With r²SCAN, we obtain for substitutional Co (Co(Fe)) in bcc Fe [Im-3m, No. 229] (1 in 32) (remark: doubtful: it includes the strain energy of another functional's geometry) a substitution energy of -0.61 eV.
With HSE, we obtain for the (11-20) surface of trigonal C2PbSi [P3m1, No. 156] (3.4 Å film) a calculated bandgap of 1.24 eV.
With PBE+D3(BJ), we obtain for a neutral Se vacancy (site 4 of 4) in InGa3Se4 [P3m1] (32-atom cell) a calculated widest gap in the density of states around E_F of 0.373 eV and a calculated energy gap between occupied and unoccupied states of 0.263 eV.
Calculations on trigonal Cd2HgS2Te [P3m1, No. 156] with PET-MAD-S 1.6 (machine-learned potential) yield an elastic constant C44 of 12.68 GPa, a ν (Hill average) of 0.358, a polycrystalline longitudinal sound velocity of 3.360 km s⁻¹, a S-wave velocity of the polycrystalline material of 1.581 km s⁻¹ and a Debye temperature from elastic constants of 173.1 K.
Calculations on a neutral S self-interstitial (S(i)) in triclinic AlGaS3 [P-1, No. 2] (30-atom cell, from the pure elements) with GGA-PBEsol yield an E_form of 1.57 eV.
With GGA-PBEsol, we obtain for a neutral Li interstitial in pyrochlore La2Ti2O7 [Fd-3m] (44-atom cell, from the pure elements) an E_form of 0.28 eV.
With GGA-PBE, we obtain for the (11-20) surface of Ga3PAs2 [P3m1] (3.9 Å film) a valence band maximum below the vacuum level of 5.19 eV.
With r²SCAN, we obtain for Ni3RuGeSi [Pmn21] an average volume per atom of 11.8 Å³/atom.